Li₂Pd₃SSe₈ (R3̄m); MACE-MPA-0 (machine-learned potential); lowest optical-branch frequency at the BZ center (negative for an imaginary mode): 65.04 cm^-1
Al₃NiN (Pm3̄m); RPBE; lowest optical-branch frequency at the BZ center (negative for an imaginary mode): 59.00 cm^-1
CdCl2-type nickel chloride, -2% biaxial strain parallel to (0001); r2SCAN+rVV10; lowest optical-branch frequency at the BZ center (negative for an imaginary mode): 180.0 cm^-1
ordered Cd₀.₅Zn₀.₅Te (P3m1), +1.5% biaxial strain parallel to (0001); bond-order (force field); lowest optical-branch frequency at the BZ center (negative for an imaginary mode): 62.63 cm^-1
Al4SnO8 (C2/m); SevenNet-0 (machine-learned potential); lowest optical-branch frequency at the BZ center (negative for an imaginary mode): 129.3 cm^-1
FeCoNi₂B₂ (Fmm2); MACE-MPA-0 (machine-learned potential); lowest optical-branch frequency at the BZ center (negative for an imaginary mode): 113.1 cm^-1
Cs₂PtCl₆ (cesium hexachloroplatinate) (Fm3̄m); PBE; lowest optical-branch frequency at the BZ center (negative for an imaginary mode): 42.60 cm^-1; mean clamped-ion dielectric constant: 2.926; zero-frequency electronic refractive index (directional average): 1.710; birefringence Δn (n_e − n_o): 0.000; vs measured: refractive index = 1.757 (cubic I1_1, at 589 nm)
wurtzite InSb (P63mc); LDA; lowest optical-branch frequency at the BZ center (negative for an imaginary mode): 28.39 cm^-1
MnCoTe₂ (P3̄m1); RPBE; lowest optical-branch frequency at the BZ center (negative for an imaginary mode): 87.34 cm^-1
ordered Sc₀.₂₅Al₀.₇₅N (Pm3̄m); PW91; lowest optical-branch frequency at the BZ center (negative for an imaginary mode): 248.9 cm^-1; mean clamped-ion dielectric constant: 6.579; zero-frequency electronic refractive index (directional average): 2.565; birefringence Δn (n_e − n_o): 0.000
Al₂CS (R3m), -1.2% biaxial strain parallel to (0001); PBE; lowest optical-branch frequency at the BZ center (negative for an imaginary mode): 145.3 cm^-1; mean clamped-ion dielectric constant: 7.000
wurtzite indium arsenide, ε_[11̄00] = -2%, uniaxial; GFN1-xTB (tight binding); lowest optical-branch frequency at the BZ center (negative for an imaginary mode): 10.03 cm^-1
Zr₃N (R3̄c), -0.75% biaxial strain parallel to (0001); PBEsol; lowest optical-branch frequency at the BZ center (negative for an imaginary mode): 107.6 cm^-1
alpha-cristobalite germanium dioxide (P4₁2₁2); PBEsol+D3(BJ); lowest optical-branch frequency at the BZ center (negative for an imaginary mode): 80.72 cm^-1
Rb₂SrSnIBr₅ (Pmmm); PET-OMat-S+D3(BJ) (machine-learned potential); lowest optical-branch frequency at the BZ center (negative for an imaginary mode): -53.58 cm^-1
InLiO (P4/mmm), +0.5% biaxial strain parallel to (001); LDA; lowest optical-branch frequency at the BZ center (negative for an imaginary mode): 77.20 cm^-1
ordered AlP₀.₄As₀.₆ (R3m); PBE+D3; lowest optical-branch frequency at the BZ center (negative for an imaginary mode): 55.18 cm^-1
AuSb₂ (gold diantimonide) (Pa3̄); PBE; lowest optical-branch frequency at the BZ center (negative for an imaginary mode): 39.45 cm^-1
ordered Sc₀.₅Ga₀.₅N (P3m1); PBE; lowest optical-branch frequency at the BZ center (negative for an imaginary mode): 143.6 cm^-1; mean clamped-ion dielectric constant: 6.611; zero-frequency electronic refractive index (directional average): 2.571; birefringence Δn (n_e − n_o): -0.051
Zn2STe (P3m1), -1.5% biaxial strain in the (11-20) plane; LDA; lowest optical-branch frequency at the BZ center (negative for an imaginary mode): 43.81 cm^-1
Mn₅Ga₃ (P6₃/mcm); PET-OMat-S (machine-learned potential); lowest optical-branch frequency at the BZ center (negative for an imaginary mode): 50.43 cm^-1
GeAl₂SnO₆ (R3); MACE-MPA-0 (machine-learned potential); lowest optical-branch frequency at the BZ center (negative for an imaginary mode): 108.9 cm^-1
ordered Cs₀.₇₅Rb₀.₂₅F (Cmmm); PBE; lowest optical-branch frequency at the BZ center (negative for an imaginary mode): 41.85 cm^-1
PbSrNb₂O₆ (P4/mmm); MACE-MPA-0 (machine-learned potential); lowest optical-branch frequency at the BZ center (negative for an imaginary mode): 24.33 cm^-1